1. monoclinic Sr2Ga2Al(010) surface (C2/m, no. 12), 4.6 Å thin film: MACE-MPA-0 (machine-learned potential) surface energy 0.57 J/m²
2. rhombohedral Ir2Cu3(10-11) surface (R-3m, no. 166), 6.9 Å thin film: PBEsol surface energy 2.47 J/m²
3. tetragonal TiSiO4 (titanium orthosilicate) (P-421m, no. 113), (100) surface, 4.4 Å thin film: HSE06 surface energy 0.71 J/m²
4. CaPt2 (P63/mmc), (10-10) surface, 4.6 Å film: PBEsol surface energy 1.45 J/m²
5. tetragonal AuAg2S2(101) surface (I4/mmm, no. 139), 3.6 Å thin film: r²SCAN+SOC (remark: doubtful: it includes the strain energy of another functional's geometry) surface energy 0.44 J/m²
6. monoclinic CaPtGe(001) surface (P21/c, no. 14), 13.9 Å thin film: r²SCAN+SOC (remark: doubtful: it includes the strain energy of another functional's geometry) surface energy 1.38 J/m²
7. monoclinic FeIr5(010) surface (Cm, no. 8), 8.1 Å thin film: MACE-MPA-0 (machine-learned potential) surface energy 2.71 J/m²
8. monoclinic La2PdNiCu(110) surface (P21/m, no. 11), 14.1 Å thin film: HSE06 (remark: doubtful: it includes the strain energy of another functional's geometry) surface energy 1.10 J/m²
9. ZrTaRu (I4mm), (110) surface, 11.3 Å film: r2SCAN surface energy 2.33 J/m²
10. ZrNi2Sn (P63/mmc), (11-20) surface, 10.6 Å film: LDA (remark: doubtful: it includes the strain energy of another functional's geometry) surface energy 2.02 J/m²
11. monoclinic Pd5Ag2(001) surface (C2/c, no. 15), 7.1 Å thin film: rev-vdW-DF2 (remark: doubtful: it includes the strain energy of another functional's geometry) surface energy 1.76 J/m²
12. Ba2Ag (I4/mmm), (100) surface, 12.2 Å film: HSE06 (remark: doubtful: it includes the strain energy of another functional's geometry) surface energy 0.47 J/m²
13. La2Pt2SbP (P3m1), (11-20) surface, 4.4 Å film: SOGGA (remark: doubtful: it includes the strain energy of another functional's geometry) surface energy 1.07 J/m²
14. rhombohedral LaY4Al2(10-11) surface (R-3m, no. 166), 13.5 Å thin film: PET-OMat-S (machine-learned potential) surface energy 0.82 J/m²
15. trigonal Ba2H3I(11-20) surface (P-3m1, no. 164), 6.7 Å thin film: r2SCAN surface energy 0.42 J/m²
16. rhombohedral Mg3V2O8 (magnesium orthovanadate) (R-3m, no. 166), (0001) surface, 13.7 Å thin film: LDA+U (remark: doubtful: it includes the strain energy of another functional's geometry) surface energy 1.86 J/m²
17. tetragonal Hf5Co4Zn(110) surface (P4/mmm, no. 123), 4.4 Å thin film: HISS (remark: doubtful: it includes the strain energy of another functional's geometry) surface energy 2.31 J/m²
18. tetragonal Ir8Al(001) surface (I4/mmm, no. 139), 7.7 Å thin film: r2SCAN surface energy 2.90 J/m²
19. tetragonal Ti4RuAg(110) surface (P4/mmm, no. 123), 8.5 Å thin film: PET-OMAD-S (machine-learned potential) surface energy 1.98 J/m²
20. tetragonal ordered NaBr0.2I0.8(100) surface (I4/mmm, no. 139), 9.0 Å thin film: LDA (remark: doubtful: it includes the strain energy of another functional's geometry) surface energy 0.30 J/m²
21. cubic TiMnFeCo(110) surface (F-43m, no. 216), 6.1 Å thin film: vdW-DF-C09 (remark: doubtful: it includes the strain energy of another functional's geometry) surface energy 3.12 J/m²
22. tetragonal ordered Ta0.8Nb0.2Mo(110) surface (P4/mmm, no. 123), 9.0 Å thin film: r2SCAN surface energy 2.84 J/m²
23. PtAg (Pmmn), (010) surface, 4.7 Å film: rMS-RPBEl (remark: doubtful: it includes the strain energy of another functional's geometry) surface energy 1.16 J/m²
24. hexagonal SrMgAl4(10-10) surface (P6/mmm, no. 191), 16.1 Å thin film: HSE06 (remark: doubtful: it includes the strain energy of another functional's geometry) surface energy 1.08 J/m²